DFT results

Fe2Pd8Au [C2/m]
functional: DFT-r2SCAN
DOS(EF) (with SOC): 0.61 per eV per atom

Sn2Ni9Ta [#123]
functional: DFT-r2SCAN
DOS(EF) (with SOC): 0.32 per eV per atom

PdZrSb [#62]
functional: DFT-r2SCAN
DOS(EF) (with SOC): 0.41 per eV per atom

W3V8Nb [#156]
functional: DFT-r2SCAN
DOS(EF) (with SOC): 0.55 per eV per atom
cohesive energy with SOC: 5.56 eV/atom

Pd2NbTa [#47]
functional: DFT-r2SCAN
DOS(EF) (with SOC): 0.77 per eV per atom

Hf2Zn2Al [Cmmm]
functional: DFT-r2SCAN
DOS(EF) (with SOC): 0.46 per eV per atom
cohesive energy with SOC: 4.06 eV/atom

K2CeThSe4 [P2/m]
functional: r2SCAN+rVV10
DOS(EF) (with SOC): 0.65 per eV per atom

Pt2RhRuLa6 [#146]
functional: DFT-r2SCAN
DOS(EF) (with SOC): 0.68 per eV per atom
cohesive energy with SOC: 5.20 eV/atom

Ir7V [#225]
functional: DFT-r2SCAN
DOS(EF) (with SOC): 0.65 per eV per atom
cohesive energy with SOC: 6.43 eV/atom

HfFe4B4 [P42/nmc]
functional: DFT-r2SCAN
DOS(EF) (with SOC): 0.30 per eV per atom
cohesive energy with SOC: 5.75 eV/atom

Sn3Pt2PdLaCa2 [#38]
functional: DFT-r2SCAN
DOS(EF) (with SOC): 0.46 per eV per atom

Ir3V2Nb [#123]
functional: DFT-r2SCAN
DOS(EF) (with SOC): 0.78 per eV per atom
cohesive energy with SOC: 6.37 eV/atom

ZnMn2Hf3 [#123]
functional: DFT-r2SCAN
DOS(EF) (with SOC): 1.04 per eV per atom
cohesive energy with SOC: 4.43 eV/atom

In7Au3La [#167]
functional: DFT-r2SCAN
DOS(EF) (with SOC): 0.23 per eV per atom

Co2ZrPa [#38]
functional: DFT-r2SCAN
DOS(EF) (with SOC): 0.73 per eV per atom

Rh3Co3W2 [#187]
functional: DFT-r2SCAN
DOS(EF) (with SOC): 0.57 per eV per atom
cohesive energy with SOC: 5.66 eV/atom